Computed values

LDA predicts that AlN (wurtzite), Gd content 16.7% of cation sites ((0001) film at -1% biaxial strain, one quasi-random Al40Gd8N48 cell) (remark: the same calculation in r2SCAN+rVV10 missed its lab check) has an in-plane optical dielectric constant (perpendicular to c) of 5.21 and a high-frequency dielectric constant parallel to the c axis of 5.35.